We ran rev-vdW-DF2 on WMo3Se8 (Pmm2) and found that its formation energy is -0.65 eV/atom.
We ran DFT-LDA on Ni2Pd2GeSi3 (Pm) (remark: doubtful: it includes the strain energy of another functional's geometry) and found that its formation energy is -0.55 eV/atom.
We ran GGA-PBEsol on Ti2ZrMoC4 (C2/m) and found that its formation energy is -0.69 eV/atom.
We ran RPBE on Cs2Pt3S2Se2 (Fmm2) (remark: doubtful: it includes the strain energy of another functional's geometry) and found that its formation energy is -0.65 eV/atom.
When GeSb2SeTe3 (Imm2) is calculated with GGA-PBEsol (remark: doubtful: it includes the strain energy of another functional's geometry), the formation energy is -0.04 eV/atom.
When GeSb2Te4 (I-4m2) is calculated with GGA-PBEsol, the formation energy is -0.03 eV/atom. As measured, GeSb2Te4 (phase not stated) has a formation enthalpy of -92 kJ/mol.
We ran GGA-PBE on WMo4Re12Mn12 (I-43m) and found that its formation energy is -0.07 eV/atom.
When ZrNbTa2Si4 (Pmmm) is calculated with GGA-PBE (remark: doubtful: it includes the strain energy of another functional's geometry), the formation energy is -0.32 eV/atom.
We ran PBE+U on Ag5VO4 (Pmn2_1) and found that its formation energy is -0.87 eV/atom.
We ran r2SCAN+rVV10 on W3Mo4 (R3m) (remark: doubtful: it includes the strain energy of another functional's geometry) and found that its formation energy is 0.44 eV/atom.
When ZrSSe (P3m1) is calculated with optB88-vdW, the formation energy is -1.68 eV/atom.
When Au3In4Sn2 (P-3m1) (P-3m1 ordered phase, 33% dissimilar pairs) is calculated with PET-OMat-S (machine-learned potential), the formation energy is -0.22 eV/atom.
We ran r²SCAN on WAs (P6_3mc) and found that its formation energy is 0.51 eV/atom.
We ran DFT-LDA on Re2S3Te (P3m1) (remark: doubtful: it includes the strain energy of another functional's geometry) and found that its formation energy is -0.28 eV/atom.
When L10 FeNi (P4/mmm) is calculated with DFT-LDA (remark: doubtful: it includes the strain energy of another functional's geometry), the formation energy is -0.03 eV/atom.
When La4SbAs3 (Pm-3m) is calculated with GGA-PBE, the formation energy is -1.46 eV/atom.